{"formula": "low-cristobalite SiO₂(101) (single-silanol coverage: 4.9 nm⁻²)", "case": "band of the Hf-Cl stretch of Cl bonded to Hf (the lower in wavenumber of 2 such; one mode per cell) at the reacting site after the step Si-O-H* + HfCl4 → Si-O-HfCl3* + HCl (earlier: SiCl4 binds at O-H and loses Cl as HCl, then H2O replaces the grafted group's Cl with OH, releasing HCl (three times)), slab model with a cell area of 1.6 nm²", "xc": "DFT (PBEsol)", "remark": "not checked against measurements; the product may have lower forms; less sure, as it couples to atoms that were held", "infrared intensity (per cell, field normal to the surface) [km/mol]": 0.0}